At the PBEsol level, Fe3Mn2Pt4Ag3 [P2/m] shows a magnetic moment of 0.94 μB/atom. At the BEEF-vdW level, WCo7 [Fm-3m] shows a magnetic moment of 1.03 μB/atom. According to r2SCAN+rVV10, CuNi2In [I-4m2] (same cell size and shape as PtNi2In) has a magnetic moment of 0.00 μB/atom. At the HSE06 level, MnNi7 [Fm-3m] (at 16 GPa) shows a magnetic moment of 1.15 μB/atom. According to PBEsol, BaNiO2 [P3_121] (same cell size and shape as BaZnO2) has a magnetic moment of 0.50 μB/atom. According to rVV10, CoSi4O10 [P4/ncc] has a magnetic moment of 0.20 μB/atom. At the AM05 level, LaCoNb2O7Br [P4/mmm] (biaxially strained by +0.75% in the (001) plane) shows a magnetic moment of 0.25 μB/atom. At the HSE06 level, V2CrS4Se2 [P3m1] (+0.75% biaxial strain in the (0001) plane) (remark: doubtful: the run may have ended in a false, metastable or unconverged electronic or spin state) shows a magnetic moment of 0.22 μB/atom.